Ca5ScAg6 (Cmmm) | r²SCAN | reflectance at 450 nm: 54 % | reflectance at 550 nm: 62 % | reflectance at 633 nm: 65 % | reflectance at 650 nm: 63 %